{"compound": "trigonal Ir2LaO6", "space_group": "#162", "method": "r2SCAN linear response, Monte Carlo", "Néel temperature by linear response [K]": 380}